Computed values

Co$_{3}$Ti (R-3m), (0001) slab, 18.4 Å thick film / BEEF-vdW (remark: doubtful) / magnetic moment: 0.68 μB per atom
MgPd$_{4}$Si$_{3}$Sr$_{2}$ (P-4m2) / DFT-PBEsol / density of states within about 0.4 eV of the Fermi level: 0.521 states/eV per atom